DFT results

clean tungsten (110) versus OH-terminated amorphous SiO2 (4.1 OH/nm²), initial uptake of (benzene)(1,3-cyclohexadiene)ruthenium with no inhibitor, precursor gas at 10 Pa / transition-state theory on r2SCAN+rVV10 (no better than guessing on published processes) (remark: this method missed its lab check on sticking probabilities; first steps on ideal surfaces, not a film's selectivity; one patch of a glass that a learned potential made; the limits are for a further step that takes 1 s or no time; the slab has a lower form; this approach missed its lab check on selectivity; uptake on SiO2 may be too low; uptake on W(110) may be too high) / lower bound on log10(r_uptake on W(110) / r_uptake on SiO2) at 150 °C 1.6 / lower bound on log10(r_uptake on W(110) / r_uptake on SiO2) at 250 °C 2.3 / lower bound on log10(r_uptake on W(110) / r_uptake on SiO2) at 350 °C 2.8 / upper end of the range of log10(rate on W(110) / rate on SiO2) for uptake at 150 °C 4.2 / upper end of the range of log10(rate on W(110) / rate on SiO2) for uptake at 250 °C 7.1 / upper end of the range of log10(rate on W(110) / rate on SiO2) for uptake at 350 °C 9.0